crystal; space group; theory; reflectance at 450 nm [%]; reflectance at 550 nm [%]; reflectance at 633 nm [%]; reflectance at 650 nm [%]
Cu2MgY2; Cmmm, orthorhombic; r2SCAN meta-GGA; 54; 57; 57; 59
Ca2Si2SrZn2; R-3m, rhombohedral; r²SCAN+rVV10; 44; 49; 45; 44